Computed values

crystal & system & theory & remark & result \\
\hline
a free-standing (001) film of 6 cation layers cut from monoclinic (P21/c) HfO2 & at -1.5% biaxial strain, bare & r²SCAN+rVV10 & not checked against measurements & ECoN in cation layer 1 from the surface (mean of both sides) 4.9; ECoN in cation layer 2 from the surface (mean of both sides) 6.3; ECoN in cation layer 3 from the surface (mean of both sides) 6.5 \\
slab model of the monoclinic ZrO$_{2}$ ($\bar{1}$01) surface (P21/c, free-standing, 8 cation layers) & with 3 NH3 taken up on each face per 35 Å² cell & r²SCAN+rVV10 & not checked against measurements; some molecules are loosely bound and turn easily; sensitive to the arrangement of H & ECoN in cation layer 1 (numbered from the side with the higher vacuum level) 6.2; ECoN in cation layer 2 (numbered from the side with the higher vacuum level) 6.8; ECoN in cation layer 3 (numbered from the side with the higher vacuum level) 6.7; ECoN in cation layer 4 (numbered from the side with the higher vacuum level) 6.7; ECoN in cation layer 5 (numbered from the side with the higher vacuum level) 6.7; ECoN in cation layer 6 (numbered from the side with the higher vacuum level) 6.7 \\